r²SCAN+rVV10 predicts that hydroxylated wurtzite ZnO(0001) (5.6 bridging OH/nm²) with 1.8 OH/nm² exchanged for F (1.08 nm² surface cell) (remark: from a provisional projection; the polar slab has an unscreened field) has a mean F-Zn ICOHP (added F bonded to 3 Zn) of -0.94 eV and a mean F-Zn bond order ICOBI (added F bonded to 3 Zn) of 0.12.